Calculated properties

At the DFT-PBEsol level, a 2-atom Au cluster on bare Si(100), with buckled dimers (p(2×2)) (unreacted with the surface) (remark: the same calculation in r2SCAN+rVV10 missed its lab check; may include a change of the surface itself; a much lower form may have been missed; the heaped form may be barely stable, or a saddle) shows an energy of the heaped or upright form less the flat-lying form of 2.28 eV.
According to rev-vdW-DF2, Au_3 cluster on the clean m-HfO2(-111) surface (unreacted with the surface) (remark: the same calculation in r2SCAN+rVV10 missed its lab check) has an energy of the heaped or upright form less the flat-lying form of 0.02 eV.
According to DFT-PBEsol, a 6-atom Au cluster on Ru(0001), with a full layer of H in fcc hollows (unreacted with the surface) (remark: the same calculation in r2SCAN+rVV10 missed its lab check; a larger cell may hold a lower, longer shape; rests on an intact structure that is metastable against reacting with the surface) has an energy of the heaped or upright form less the flat-lying form of 0.06 eV.
According to DFT-PBEsol, a 2-atom Ir cluster on bare TiN(100) (unreacted with the surface) (remark: the same calculation in r2SCAN+rVV10 missed its lab check) has an energy of the heaped or upright form less the flat-lying form of 1.56 eV.
At the rev-vdW-DF2 level, Mo3 adsorbed on CH3-terminated α-cristobalite SiO2(101) (4.9 Si-CH3/nm²) (unreacted with the surface) (remark: the same calculation in r2SCAN+rVV10 missed its lab check; rests on an intact structure that is metastable against reacting with the surface) shows an energy of the heaped or upright form less the flat-lying form of -0.20 eV.
At the rev-vdW-DF2 level, a 5-atom Al cluster on a free monolayer of MoS2, with one top S in 16 missing (unreacted with the surface) (remark: the same calculation in r2SCAN+rVV10 missed its lab check; the flat form isn't level) shows an energy of the heaped or upright form less the flat-lying form of 0.04 eV.
At the DFT-PBEsol level, Pt4 cluster adsorbed on clean alpha-Al2O3(0001) (unreacted with the surface) (remark: the same calculation in r2SCAN+rVV10 missed its lab check; the flat form isn't level) shows an energy of the heaped or upright form less the flat-lying form of 0.60 eV.
At the DFT-PBEsol level, rhenium cluster (n = 6) on a monolayer WSe2 support (unreacted with the surface) (remark: the same calculation in r2SCAN+rVV10 missed its lab check) shows an energy of the heaped or upright form less the flat-lying form of -3.41 eV.
According to RPBE, cobalt cluster containing 6 atoms, supported on copper(111) (unreacted with the surface) (remark: the same calculation in r2SCAN+rVV10 missed its lab check) has an energy of the heaped or upright form less the flat-lying form of -0.02 eV.
At the DFT-PBEsol level, tungsten cluster containing 6 atoms, supported on titanium(0001) (unreacted with the surface) (remark: the same calculation in r2SCAN+rVV10 missed its lab check; rests on an intact structure that is metastable against reacting with the surface; the program warned about an electronic state; the slab's magnetism may be an artefact) shows an energy of the heaped or upright form less the flat-lying form of 0.47 eV.
According to rev-vdW-DF2, molybdenum cluster (n = 4) on a monolayer WS2 support (unreacted with the surface) (remark: the same calculation in r2SCAN+rVV10 missed its lab check; the flat form isn't level) has an energy of the heaped or upright form less the flat-lying form of -0.56 eV.
According to DFT-PBEsol, a 3-atom rhodium nucleus on the clean TaC(100) surface (unreacted with the surface) (remark: the same calculation in r2SCAN+rVV10 missed its lab check) has an energy of the heaped or upright form less the flat-lying form of 2.10 eV.
According to DFT-PBEsol, a 4-atom Mo cluster on monolayer 1T-HfS2 (unreacted with the surface) (remark: the same calculation in r2SCAN+rVV10 missed its lab check; rests on an intact structure that is metastable against reacting with the surface; the flat form isn't level) has an energy of the heaped or upright form less the flat-lying form of -0.61 eV.